Simulation summary

compound  case  theory  remark  result
MgZnO2 (Pmc21) with W on 3.12% of the Mg sites (6.6×10²⁰ cm⁻³)  ordered alloy, periodic array of neutral dopants, at the undoped r2SCAN lattice, site symmetry m, no spin-orbit coupling  TASK on r²SCAN geometries  not checked against measurements; another form is close in energy, and other methods may prefer it  doping-induced shift of the lowest majority-spin CBM sublevel -1.377 eV; spectral weight of the lowest level arising from conduction-band-edge splitting in the majority-spin channel 14 %; change in energy on doping of the second-lowest component of the split majority-spin conduction band edge 0.083 eV; percentage spectral weight of the second-lowest split CBM level, majority-spin channel 84 %
Zn-site-doped ZnO (P63mc, [Re]/([Re]+[Zn]) = 2.78%, N_Re = 1.2×10²¹ cm⁻³)  neutral-dopant supercell, cell held at the pristine r2SCAN lattice, point symmetry 1 at the site, spin-orbit coupling omitted  LAK on r²SCAN geometries  not checked against measurements; another form is close in energy, and other methods may prefer it; the conduction band edge is ill-defined  minority-spin energy shift of the lowest split CBM component (doped minus undoped) -0.502 eV; minority-spin CB edge spectral weight in the lowest split component 54 %; doping-induced shift of the second-lowest level of the split conduction band edge (minority spin) 0.603 eV; spectral weight of the next-to-lowest minority-spin level formed by the splitting of the bottom of the conduction band 41 %
2H-MoTe₂:N (P63/mmc, 6.25% Te-site substitution, [N] = 1.6×10²¹ cm⁻³)  layered bulk, neutral dopants in a periodic supercell, undoped r2SCAN+rVV10 lattice parameters, without SOC  r²SCAN on r²SCAN+rVV10 geometries  not checked against measurements  dopant-induced shift of the lowest CBM sublevel 0.147 eV; lowest-sublevel spectral weight of the split conduction band minimum (CBM) 59 %; doping-induced shift of the second-lowest level of the split conduction band edge 0.335 eV; spectral weight of the second-lowest CBM-derived level 8 %
C-doped cubic BN (F-43m) with 6.25% of the B sites substituted (5.3×10²¹ cm⁻³)  periodically repeated neutral impurity with 3m point symmetry, at the pure host's r2SCAN lattice constants, SOC not included  LAK on r²SCAN geometries  not checked against measurements; the conduction band edge is ill-defined  doping-induced shift of the lowest majority-spin CBM sublevel -2.497 eV; spectral weight of the lowest level arising from conduction-band-edge splitting in the majority-spin channel 13 %; change in energy on doping of the second-lowest component of the split majority-spin conduction band edge 0.046 eV; percentage spectral weight of the second-lowest split CBM level, majority-spin channel 66 %; shift upon doping of the third-lowest split CB-edge level, spin-majority 0.727 eV; spectral weight of the third-lowest level into which the conduction band edge splits, majority spin 17 %
GaSb (F-43m) with Te on 1.56% of the Sb sites (2.7×10²⁰ cm⁻³)  periodic array of neutral dopants, at the undoped r2SCAN+rVV10 lattice, no spin-orbit coupling  r²SCAN  not checked against measurements  dopant-induced shift of the lowest CBM sublevel -0.060 eV; lowest-sublevel spectral weight of the split conduction band minimum (CBM) 89 %; doping-induced shift of the second-lowest level of the split conduction band edge 0.114 eV; spectral weight of the second-lowest CBM-derived level 9 %
4H-SiC (space group P6₃mc) with 1.56% of the Si atoms replaced by Se (7.6×10²⁰ cm⁻³)  r2SCAN cell dimensions of the dopant-free crystal, periodic neutral dopants, k site 4-fold coordinated by C, local point group 3m, spin-orbit effects excluded  r²SCAN  not checked against measurements; another form is close in energy, and other methods may prefer it  dopant-induced shift of the lowest CBM sublevel -0.117 eV; lowest-sublevel spectral weight of the split conduction band minimum (CBM) 77 %; doping-induced shift of the second-lowest level of the split conduction band edge 0.096 eV; spectral weight of the second-lowest CBM-derived level 13 %
InN:C (P6_3mc, N_C = 8.9×10²⁰ cm⁻³, substitutional on 2.78% of the In sublattice)  neutral dopants in periodic images, cell of undoped host at r2SCAN, Cs, no SOC  LAK on r²SCAN geometries  not checked against measurements  dopant-induced shift of the lowest CBM sublevel -0.136 eV; lowest-sublevel spectral weight of the split conduction band minimum (CBM) 72 %; doping-induced shift of the second-lowest level of the split conduction band edge 0.049 eV; spectral weight of the second-lowest CBM-derived level 18 %
InGaZnO₄ (space group R3m) doped with 1.4×10²¹ cm⁻³ Pb on 11.1% of the Zn sites  Ga and Zn on separate crystal planes, periodically arranged neutral dopants, cell fixed to the undoped r2SCAN one, spin-orbit interaction omitted  TASK on r²SCAN geometries  not checked against measurements; the conduction band edge is ill-defined  dopant-induced shift of the lowest CBM sublevel -1.677 eV; lowest-sublevel spectral weight of the split conduction band minimum (CBM) 27 %; doping-induced shift of the second-lowest level of the split conduction band edge 0.406 eV; spectral weight of the second-lowest CBM-derived level 72 %
substitutionally V-doped HfS₂ (P-3m1, 11.1% of Hf sites, 1.7×10²¹ cm⁻³)  layered bulk, neutral dopants in a periodic supercell, undoped r2SCAN+rVV10 lattice parameters, without SOC  LAK on r²SCAN+rVV10 geometries  not checked against measurements  minority-spin energy shift of the lowest split CBM component (doped minus undoped) -0.192 eV; minority-spin CB edge spectral weight in the lowest split component 55 %; doping-induced shift of the second-lowest level of the split conduction band edge (minority spin) 0.179 eV; spectral weight of the next-to-lowest minority-spin level formed by the splitting of the bottom of the conduction band 35 %; minority-spin doping-induced shift of the third-lowest split conduction band edge level 0.468 eV; minority-spin spectral weight of the third-lowest level of the split bottom of the conduction band 8 %
heavily Pb-doped GaN (P6₃mc) at a doping level of 6.1×10²⁰ cm⁻³ (1.39% of Ga replaced)  neutral dopants on a regular lattice, r2SCAN cell of the dopant-free crystal, SOC off  r²SCAN  not checked against measurements; its carriers are neither clearly free nor bound; the conduction band edge is ill-defined  doping-induced shift of the lowest majority-spin CBM sublevel -0.595 eV; spectral weight of the lowest level arising from conduction-band-edge splitting in the majority-spin channel 43 %; change in energy on doping of the second-lowest component of the split majority-spin conduction band edge 0.303 eV; percentage spectral weight of the second-lowest split CBM level, majority-spin channel 57 %
Si-site-doped SiGe (F-43m) with 7.3×10²⁰ O atoms per cm³ (3.12% of that sublattice)  ordered alloy, neutral dopants in a periodic supercell, undoped r2SCAN lattice parameters, 3m site symmetry, without SOC  r²SCAN  not checked against measurements; another form is close in energy, and other methods may prefer it  dopant-induced shift of the lowest CBM sublevel -0.240 eV; lowest-sublevel spectral weight of the split conduction band minimum (CBM) 8 %; doping-induced shift of the second-lowest level of the split conduction band edge 0.103 eV; spectral weight of the second-lowest CBM-derived level 80 %
2H-MoTe₂ (P63/mmc) substitutionally doped with ruthenium to 5.4×10²⁰ cm⁻³ (4.17% of the molybdenum sites)  bulk layered material, dopants in the neutral charge state, periodically repeated, pristine-host r2SCAN+rVV10 cell, C2v (mm2) point symmetry at the dopant site, without SOC  TASK on r²SCAN+rVV10 geometries  not checked against measurements; another form is close in energy, and other methods may prefer it  dopant-induced shift of the lowest CBM sublevel -0.047 eV; lowest-sublevel spectral weight of the split conduction band minimum (CBM) 39 %; doping-induced shift of the second-lowest level of the split conduction band edge 0.010 eV; spectral weight of the second-lowest CBM-derived level 15 %; change in energy on doping of the third-lowest component of the split conduction band edge 0.078 eV; spectral weight of the third-lowest level into which the conduction band edge splits 11 %